DFT results

## m-ZrO2 (-111) slab in vacuum (P21/c, 5 cation layers), bare 1×2 slab
r2SCAN+rVV10 results
remark: not checked against measurements
surface stress along the cell's 6.76 Å edge (positive if tensile): 3.61 N/m
surface stress perpendicular to the cell's 6.76 Å edge (positive if tensile): 2.17 N/m
magnitude of the shear surface stress along the cell's 6.76 Å edge: 0.16 N/m